Calculated properties

Task: estimate the r2SCAN+rVV10 result for a top Zr atom (originally bonded to 6 F; already out on the surface, 6.4 Å from its lattice site) carrying 2 OH (the surface has 2 F fewer) on F-terminated m-ZrO2(-111) (18.0 F nm⁻²) (for a reconstructed variant of the surface, lateral cell area 1.33 nm²) (remark: a state may be metastable; includes a rearrangement of the surface; the surface has many rebuilt forms, and lower ones may exist; the surface is metastable, as it has a lower form).
Answer: Zr Bader charge 2.80 e, net Bader charge of all ligands -1.27 e, displacement of the Zr atom toward the vacuum -2.73 angstrom, minimum bond length of the Zr atom to the surface 2.05 angstrom and number of surface bonds retained by the Zr atom 5

Task: estimate the r2SCAN+rVV10 result for the added Zr atom (originally bonded to 6 F) carrying 1 NMe3 on β-ZrF4(100) slab with one ZrF4 unit added (1.54 nm² slab cell).
Answer: Zr Bader charge 2.81 e, net Bader charge of all ligands 0.18 e, displacement of the Zr atom toward the vacuum 0.12 angstrom, minimum bond length of the Zr atom to the surface 2.13 angstrom and number of surface bonds retained by the Zr atom 4